* bare W(110) surface, surface W atom (bonded to 10 W, and to 2 C of the adsorbate; 0.2 Å above the adsorbate-free surface's top heavy atom) beside the adsorbed product of the step Ru(dmbd)(CO)3 → Ru(dmbd)(CO)2* + CO* (dmbd = 2,3-dimethylbutadiene), adsorbate coverage of 0.88 per nm²: r²SCAN ΔSCF on r²SCAN+rVV10 geometries (remark: its lab check passed, but had no case like this; the product may have lower forms) BE(W 4f7/2) relative to the Fermi edge with single-line experimental calibration 31.44 eV, W 4f7/2 binding energy shift relative to the substrate peak 0.04 eV, initial-state term of ΔEB(W 4f7/2) relative to the substrate line 0.14 eV, screening component of the substrate-referenced tungsten 4f7/2 binding-energy shift -0.10 eV